Computed values

r2SCAN meta-GGA run on Ga₆NiCe (P4/mmm) finished: average atomic basin volume of cerium from Bader analysis = 21.8 Å3, average atomic basin volume of nickel from Bader analysis = 14.6 Å3, average atomic basin volume of gallium from Bader analysis = 17.5 Å3
r2SCAN meta-GGA run on A15 IrNb₃ finished: formation energy per atom = -0.49 eV atom⁻¹
r2SCAN meta-GGA run on CeLiCsO₃ (Cmcm) finished: cesium electric field gradient (Vzz) = 10.1 ×10²¹ V/m², (Vxx − Vyy)/Vzz at the Cs site = 0.41, Cs quadrupolar coupling magnitude = 0.837 MHz, highest Cs NQR frequency = 0.176 MHz, lithium electric field gradient (Vzz) = 0.144 ×10²¹ V/m², (Vxx − Vyy)/Vzz at the Li site = 0.74
r2SCAN meta-GGA run on Al₂Ir₂CoCrZr₂ (P4̄m2) finished: Zr 4d projected DOS at the Fermi level (states/eV per Zr atom) = 0.23, Cr 3d projected DOS at the Fermi level (states/eV per Cr atom) = 0.65, Co 3d projected DOS at the Fermi level (states/eV per Co atom) = 0.19, Ir 5d projected DOS at the Fermi level (states/eV per Ir atom) = 0.22, Al 3p projected DOS at the Fermi level (states/eV per Al atom) = 0.14